1. Sc2TiSiO7 in Cm: DFT-PBEsol shortest distance between two atoms 1.627 Å
2. K2TaNbO6 in P4/mmm, Mo substituting for Ta (MoTa), 1 in every 4 substituted: DFT-PBEsol (remark: doubtful) net spin moment of the cell 0.331 μB, largest spin moment on one atom 0.069 μB